DFT results

O$_{6}$RuSr$_{2}$Ta [P4/mmm], biaxial ε$_{∥}$ = +0.8%, (001) plane | r2SCAN | a: 4.036 Å | c lattice constant: 7.954 Å | calculated density: 7.091 g/cm3 | mean nearest-neighbour distance: 2.126 Å | shortest Sr–neighbor distance in the first coordination shell: 2.680 Å | maximum first-shell Sr–neighbour separation r$_{max}$: 2.995 Å
InAlSb2 [P-4m2] | PBE | elastic stiffness constant C$_{33}$: 63.63 GPa | elastic stiffness constant C$_{44}$: 30.24 GPa | Hill-averaged Poisson ratio: 0.265 | Vickers hardness predicted by an empirical model: 3.580 GPa | v$_{L}$ (polycrystal): 3.918 km/s | shear sound speed (polycrystalline): 2.215 km/s
I$_{2}$SSb$_{2}$Se, sheet | PBE+D3(BJ) | a: 4.098 Å | cell parameter along the b axis: 8.772 Å | mean nearest-neighbour distance: 2.751 Å | out-of-plane distance between the outermost atoms: 11.27 Å | shortest Se–neighbor distance in the first coordination shell: 2.637 Å | maximum first-shell Se–neighbour separation r$_{max}$: 2.813 Å
GeSb$_{4}$SnTe$_{8}$, sheet, +1% uniaxial strain along the shortest lattice vector | HSE03 | ionization potential (IP): 5.00 eV
NiSi$_{8}$Ti$_{7}$ [Pm] | LDA | mean density of states in a window of roughly ±0.4 eV centred on E$_{F}$: 0.594 states/eV per atom
HfZr7N8 [C2/m], -0.75% biaxial strain in the (001) plane | PBE | mean density of states in a window of roughly ±0.4 eV centred on E$_{F}$: 0.308 states/eV per atom
O$_{6}$PbSnZr$_{2}$ [Pmm2] | PBE | directionally averaged hole effective mass (harmonic mean): 0.584 m₀
Al$_{2}$CdSe$_{2}$Te$_{2}$ [C2] | HSE06@PBE | theoretical band-gap energy: 2.33 eV